Computed values

1. ClF4Rb2Sb (Cmcm, orthorhombic): r2SCAN magnetic moment per atom 0.0 μB per atom